Simulation summary

crystal, symmetry, method, remark, E_form [eV/atom]
CoPt2Si6, "Immm, no. 71", PBEsol, -, -0.54
Ti2Nb3VN6, Cm, WC, doubtful: it includes the strain energy of another functional's geometry, -1.64
LaLuB6C6, "R3m, no. 160", rev-vdW-DF2, doubtful: it includes the strain energy of another functional's geometry, -0.07
NiRu3Al3, "Cm, no. 8", rSCAN, doubtful: it includes the strain energy of another functional's geometry, -0.47